DFT-PBEsol run on YAgOS (#166) (remark: doubtful) finished: direction-averaged optical dielectric constant = 6.645, directionally averaged long-wavelength refractive index = 2.578
DD-r2SCANH run on half-Heusler TiCoAs (F-43m), at 4 GPa finished: computed band gap = 1.73 eV
PET-OMat-S (machine-learned potential) run on WPtAg (#129), ε_biax = -2.4% in the (001) plane finished: V/N = 16.0 A^3/atom
vdW-DF-C09 run on CaLaMg4 (#44), lattice parameters set to CaLaIn4 values finished: density of electronic states g(E) within roughly 0.2 eV on either side of the Fermi level = 1.099 states/eV per atom
rVV10 run on Zr2PbAsTe2 (P-4m2) finished: bulk modulus B = 79 GPa
PBEsol+DMFT run on Ti3PtN (#221) finished: computed band gap = 0.00 eV
GAM run on Mg3Pt2ZnGa3 (#189) finished: density of electronic states g(E) within roughly 0.2 eV on either side of the Fermi level = 0.301 states/eV per atom
DFT-r2SCAN run on Mo4C3 (#160) finished: formation energy per atom = -0.02 eV atom⁻¹
WC run on RaMgPH (P3m1) finished: computed band gap = 1.84 eV
PBE0 run on In2AlGa3N6 (#1) finished: computed band gap = 2.95 eV
mBJ run on Y2CN2O2 (#164), +6.75% [11-20]/[1-100] shear strain finished: computed band gap = 5.43 eV
PET-OMat-S (machine-learned potential) run on WAgPtNi (I-4m2) finished: C44 = 87.87 GPa, Hill-averaged Poisson ratio = 0.394, polycrystalline longitudinal sound velocity = 4.279 km/s, polycrystalline shear wave velocity = 1.787 km/s, Debye temperature (elastic) = 245.6 K
DFT-PBEsol run on NbWCN (#109) finished: computed band gap = 0.00 eV
r2SCAN+rVV10 run on In4BAs2PSb2 (#8) finished: V/N = 26.5 A^3/atom
PET-OMAD-S (machine-learned potential) run on CdZn5S5Se (#156) finished: polycrystalline shear modulus in the Voigt-Reuss-Hill approximation = 28.87 GPa, E_Hill = 76.10 GPa, C11 = 109.1 GPa, C12 = 53.59 GPa, C13 = 42.07 GPa, C33 = 133.8 GPa
DFT-HSE06 run on SnGe3Se8 (#5) finished: computed band gap = 2.23 eV
DFT-r2SCAN run on Y4Te3S4 (#12) finished: lattice parameter along the a axis = 6.746 Å, unit-cell parameter b = 13.88 Å, unit-cell parameter c = 6.736 Å, theoretical density = 4.685 g/cm3, mean distance to the closest neighbouring atom = 2.752 Å, lattice angle β of the conventional cell = 103.1 deg
r2SCAN+D3(BJ) run on TeSe2 (C2), -1.5% biaxial strain in the (010) plane finished: energy relative to the unstrained structure = 2.391 meV atom⁻¹, direction-averaged in-plane stress σip (positive for tension) = -0.882 GPa
HSE06+D3(BJ) run on Ta2W2Se6TeS (#8) finished: V/N = 19.9 A^3/atom
SOGGA run on Au2AgZn (#123) finished: softest optical mode frequency at q = 0 (negative if unstable) = 68.76 cm^-1
CHGNet 0.3.0 (machine-learned potential) run on KSmSe2 (#166), at a pressure of 1.5 GPa finished: softest optical mode frequency at q = 0 (negative if unstable) = 76.75 cm^-1
MACE-MPA-0 (machine-learned potential) run on K3Ag3Bi2 (R-3m) (remark: without LO-TO splitting) finished: ω_max(Γ) = 169 cm^-1
DFT-r2SCAN run on SrRuRhSi2 (#119) finished: intrinsic resistivity at 300 K = 22.1 μΩ-cm
revM06 run on AgZnPO4 (#82), ε_biax = -1.6% in the (001) plane finished: computed minimum direct energy gap = 6.397 eV, energy relative to the unstrained structure = 1.223 meV atom⁻¹, direction-averaged in-plane stress σip (positive for tension) = -0.830 GPa